Calculated properties

Within DFT (LDA), HfZrTi2Ni4Ge4 [No. 6] is found to have a formation energy of -0.80 eV/atom.
SnSi2Ge3 [No. 44] was studied in DFT-r2SCAN (remark: without LO-TO splitting), where its highest zone-center phonon frequency equals 403 cm-1.
Within DFT-r2SCAN, KLi4NBr2 [No. 166] (remark: without LO-TO splitting) is found to have a highest zone-center phonon frequency of 687 cm-1.
Within DFT-PBEsol, Zr2Rh2BiSb [No. 115] is found to have a volume of 20.9 Å³/atom.
Within PBEsol+DMFT, VFe3 [No. 221] (+1% [111] uniaxial strain) is found to have a largest lasting moment of a d shell in the paramagnet of 0.935 μB, a largest instantaneous moment of a d shell of 2.027 μB and a mass enhancement of the quasiparticles of 2.310.
Rh3NiGa2 [No. 164] (shear strain of +1.5% between the [0001] and [11-20] directions) was studied in vdW-DF-cx, where its calculated band gap equals 0.00 eV.
Sn2SiC [No. 156] (+1% [0001] uniaxial strain) was studied in PET-OMat-S (machine-learned potential), where its volume equals 22.1 Å³/atom.
BSe [No. 164] was studied in r2SCAN+rVV10, where its volume equals 16.5 Å³/atom.
AlInV2O8 [No. 12] was studied in DFT-r2SCAN, where its mean distance from In to its 6 nearest neighbours equals 2.178 Å and its mean distance from Al to its 6 nearest neighbours equals 1.908 Å.
Within DFT-r2SCAN, Gd2Si2O7 [No. 12] (5 GPa) is found to have a largest spin moment on one atom of 6.912 μB.
Cd2HgZnTe4 [No. 38] was studied in DFT-PBEsol, where its calculated smallest direct gap equals 0.264 eV.
Zn2OS [No. 122] was studied in DFT-PBEsol (remark: doubtful), where its mean electronic relative permittivity equals 5.917 and its long-wavelength refractive index (mean over directions) equals 2.433.
Within HSE06+BSE, RbNbO3 [No. 160] (in the KNbO3 lattice) is found to have a binding energy of the lowest direct exciton of 0.460 eV, an energy of the lowest bright exciton of 4.006 eV and a refractive index at 589 nm with excitons of 2.378.
Within GAM, Mg3Y3RhSi2 [P-62m] is found to have a calculated band gap of 0.00 eV.
Ga3AlP2N2 [No. 6] was studied in MACE-MPA-0 (machine-learned potential), where its shear modulus (Hill average) equals 39.94 GPa, its Young's modulus (Hill average) equals 103.0 GPa, its highest zone-centre vibration of the computed cell equals 499.4 cm⁻¹, its energy of mixing from Ga3AlP4 and Ga3AlN4 in the Pm structure equals 181.0 meV/atom, its Poisson's ratio (Hill average) equals 0.289 and its Vickers hardness (empirical estimate) equals 6.032 GPa.
Within DFT-HSE06, LiCaYF6 [No. 143] (remark: without LO-TO splitting) is found to have a highest zone-center phonon frequency of 439 cm-1.
Cu3AgSi2Se6 [No. 1] was studied in DFT-r2SCAN, where its mean electron effective mass equals 0.13 m_e.
Within DFT-PBEsol, LaZnCu4 [F-43m] is found to have a bulk modulus of 106 GPa.
Within DFT-r2SCAN, CoGe4 [Ccce] (remark: doubtful) is found to have a density of states within about 0.4 eV of the Fermi level of 0.407 states/eV per atom, a shear modulus (Hill average) of 65.48 GPa, a Young's modulus (Hill average) of 162.7 GPa, a highest zone-centre vibration of the computed cell of 274.8 cm⁻¹, a Poisson's ratio (Hill average) of 0.242 and a longitudinal speed of sound in a polycrystal of 5.232 km/s.
Mg2HfGeSe6 [No. 146] was studied in DFT-r2SCAN, where its volume equals 23.5 Å³/atom.
LiRhF4 [Cmmm] was studied in r2SCAN+D3(BJ), where its formation energy equals -2.26 eV/atom.
Within DFT-r2SCAN, ScIn [P4/mmm] is found to have a calculated band gap of 0.00 eV.
Within PBEsol+DMFT, Hf2TiSe6 [No. 164] (in the Hf2TiS6 lattice) is found to have a largest lasting moment of a d shell in the paramagnet of 0.000 μB, a largest instantaneous moment of a d shell of 1.416 μB and a mass enhancement of the quasiparticles of 1.026.
Within DFT-PBEsol, MnVCo6Si4 [No. 12] is found to have a lowest optical phonon at the zone centre (negative if imaginary) of 122.0 cm⁻¹.
In3Ga3P5Bi [No. 8] was studied in DFT-PBEsol, where its formation energy equals -0.17 eV/atom.
Nb5Fe [No. 123] (biaxially strained by +1.6% in the (001) plane) was studied in PBEsol+SOC, where its net magnetic moment equals 0.10 μB/atom.
Within HISS+SOC, GaAl3N3P [No. 156] is found to have a density of states within about 0.2 eV of the Fermi level of 0.103 states/eV per atom.
CsCl-type RhAl (biaxially strained by -3% in the (110) plane) was studied in DFT (LDA), where its density of states within about 0.2 eV of the Fermi level equals 0.301 states/eV per atom, its mean Fermi velocity equals 5.236 10⁵ m/s, its energy relative to the unstrained cell equals 33.95 meV/atom and its mean in-plane stress, positive in tension equals -15.07 GPa.
Within DFT-r2SCAN, Ti3Pt [No. 223] (shear strain of +4.5% between the [001] and [110] directions) (remark: without LO-TO splitting) is found to have a highest zone-center phonon frequency of 311 cm-1.
Mg2CdIr9 [No. 44] was studied in HSE12, where its volume equals 14.4 Å³/atom.
Within MS-B86bl, NbMoRu [No. 129] is found to have a density of states within about 0.2 eV of the Fermi level of 0.700 states/eV per atom.
Ti2TaMo3 [No. 65] (-1% [100] uniaxial strain) was studied in DFT-r2SCAN (remark: without LO-TO splitting), where its highest zone-center phonon frequency equals 255 cm-1.